DD-r²SCAN gives Hf replacing Si neighboring interstitial Na in α-quartz SiO₂ (M_tot = 1 μ_B at q = 0, M_tot = 0 μ_B at q = -1) (remark: one charge is never the lowest (negative U); one vibration describes it poorly; such values missed their lab check) a Huang Rhys factor (charge 0, from the geometry of charge -1) of 87, an effective phonon energy (charge 0, along the 0/-1 configuration coordinate) of 38 meV, a Huang Rhys factor (charge -1, from the geometry of charge 0) of 80, an effective phonon energy (charge -1, along the 0/-1 configuration coordinate) of 33 meV and an emission width at 0 K (hole capture at charge -1) of 0.52 eV.